Calculated properties

According to rev-vdW-DF2, SiH2OH on Ru(10-15) (remark: a bond is so stretched that an adsorbate may be little more than its pieces; some starts fell apart, so it may be short-lived) has a nearest-neighbour Si_ads–Ru_surf distance of 2.34 Å, a nearest-neighbour H_ads–Ru_surf distance of 1.67 Å, an intra-adsorbate O–H bond length of 0.97 Å, an intra-adsorbate O–Si bond length of 1.65 Å and an intra-adsorbate Si–H bond length of 1.81 Å.